DFT results

Mn2Co3Ga (P-3m1) / MACE-MPA-0 (machine-learned potential) (remark: without LO-TO splitting) / maximum zone-center phonon frequency (no LO-TO splitting) 250 cm^-1
K2Li2HfTe4 (C2/m) / PET-OMAD-S+D3(BJ) (machine-learned potential) (remark: without LO-TO splitting) / maximum zone-center phonon frequency (no LO-TO splitting) 396 cm^-1
Fe2Co7Ni3 (Cm) / SevenNet-0 (machine-learned potential) (remark: without LO-TO splitting) / maximum zone-center phonon frequency (no LO-TO splitting) 297 cm^-1
hcp Ni, -3% biaxial strain in the (10-10) plane, other dimensions held / MACE-MPA-0 (machine-learned potential) (remark: without LO-TO splitting) / maximum zone-center phonon frequency (no LO-TO splitting) 336 cm^-1
Zn$_3$SeTe$_2$ (C222, #21) / PBEsol (remark: without LO-TO splitting) / maximum zone-center phonon frequency (no LO-TO splitting) 211 cm^-1
LuPtC$_2$ (P4/nmm, #129) / HSE06 (remark: without LO-TO splitting) / maximum zone-center phonon frequency (no LO-TO splitting) 1446 cm^-1
BaMgGa$_4$ (P6/mmm, #191) / PET-OMAD-S (machine-learned potential) (remark: without LO-TO splitting) / maximum zone-center phonon frequency (no LO-TO splitting) 189 cm^-1
Sr$_2$NiCuAs$_2$ (P$\bar{6}$m2, #187) / MACE-MPA-0 (machine-learned potential) (remark: without LO-TO splitting) / maximum zone-center phonon frequency (no LO-TO splitting) 207 cm^-1
FePtCu$_2$ (I$\bar{4}$m2, #119) / PBEsol (remark: without LO-TO splitting) / maximum zone-center phonon frequency (no LO-TO splitting) 247 cm^-1
Y$_5$SiS$_4$ (I4/m, #87) / PBEsol (remark: without LO-TO splitting) / maximum zone-center phonon frequency (no LO-TO splitting) 345 cm^-1
Zr$_5$C$_4$O (R$\bar{3}$m, #166) / SevenNet-l3i5 (machine-learned potential) (remark: without LO-TO splitting) / maximum zone-center phonon frequency (no LO-TO splitting) 607 cm^-1
HfVCr$_2$N$_2$ (Amm2, #38) / MACE-MPA-0 (machine-learned potential) (remark: without LO-TO splitting) / maximum zone-center phonon frequency (no LO-TO splitting) 572 cm^-1
Ta3PdAu2 (P4/mmm) / PBEsol (remark: without LO-TO splitting) / maximum zone-center phonon frequency (no LO-TO splitting) 180 cm^-1
NiFeSb$_2$O$_8$ (Cmmm, #65) / SevenNet-0 (machine-learned potential) (remark: without LO-TO splitting) / maximum zone-center phonon frequency (no LO-TO splitting) 614 cm^-1
Hf$_2$ZrSn$_2$Se$_{10}$ (P$\bar{3}$m1, #164) / PET-MAD-S 1.6+D3(BJ) (machine-learned potential) (remark: without LO-TO splitting) / maximum zone-center phonon frequency (no LO-TO splitting) 266 cm^-1
NaCl-type LuBi, -1.5% uniaxial strain along [001], other dimensions held / PBEsol (remark: without LO-TO splitting) / maximum zone-center phonon frequency (no LO-TO splitting) 133 cm^-1
Pd$_4$AgGa (Cmmm, #65) / MACE-MPA-0 (machine-learned potential) (remark: without LO-TO splitting) / maximum zone-center phonon frequency (no LO-TO splitting) 196 cm^-1
CoAl8 (I4/mmm) / SevenNet-0 (machine-learned potential) (remark: without LO-TO splitting) / maximum zone-center phonon frequency (no LO-TO splitting) 289 cm^-1
HgBr$_2$ (Cmc2$_1$, #36), at 3 GPa / SevenNet-l3i5+D3(BJ) (machine-learned potential) (remark: without LO-TO splitting) / maximum zone-center phonon frequency (no LO-TO splitting) 161 cm^-1
BaSrMg2Zn2N4 (Amm2) / PBEsol (remark: without LO-TO splitting) / maximum zone-center phonon frequency (no LO-TO splitting) 727 cm^-1
Zn$_2$SiO$_4$ (I4/mmm, #139) / PBEsol (remark: without LO-TO splitting) / maximum zone-center phonon frequency (no LO-TO splitting) 862 cm^-1
TiRuNiSi$_3$ (R3m, #160) / PET-OMat-S (machine-learned potential) (remark: without LO-TO splitting) / maximum zone-center phonon frequency (no LO-TO splitting) 319 cm^-1
CsNaGeF6 (P312) / PBEsol (remark: without LO-TO splitting) / maximum zone-center phonon frequency (no LO-TO splitting) 576 cm^-1
CaHfN$_2$ (Pmmn, #59) / PBEsol (remark: without LO-TO splitting) / maximum zone-center phonon frequency (no LO-TO splitting) 756 cm^-1
UNiGa5 (P4/mmm) / PET-OMat-S (machine-learned potential) (remark: not the ground state; without LO-TO splitting) / maximum zone-center phonon frequency (no LO-TO splitting) 229 cm^-1
Ba4TiRuO8 (Cmmm) / MACE-MPA-0 (machine-learned potential) (remark: without LO-TO splitting) / maximum zone-center phonon frequency (no LO-TO splitting) 635 cm^-1
LuInH$_4$F$_2$ (I4/mmm, #139) / SevenNet-l3i5 (machine-learned potential) (remark: without LO-TO splitting) / maximum zone-center phonon frequency (no LO-TO splitting) 1734 cm^-1
Hf3WCo2Ge3 (Amm2) / SevenNet-l3i5 (machine-learned potential) (remark: without LO-TO splitting) / maximum zone-center phonon frequency (no LO-TO splitting) 250 cm^-1
Mn$_2$InGa (P4/mmm, #123) / PBEsol (remark: without LO-TO splitting) / maximum zone-center phonon frequency (no LO-TO splitting) 249 cm^-1
Pt$_5$S (C2/m, #12) / HSE06 (remark: without LO-TO splitting) / maximum zone-center phonon frequency (no LO-TO splitting) 430 cm^-1
Al4 Mn1 Ni2 Ru1 (P4/mmm) / MACE-MPA-0 (machine-learned potential) (remark: without LO-TO splitting) / maximum zone-center phonon frequency (no LO-TO splitting) 323 cm^-1
Sc$_2$TaFe (Imm2, #44) / HSE06 (remark: without LO-TO splitting) / maximum zone-center phonon frequency (no LO-TO splitting) 289 cm^-1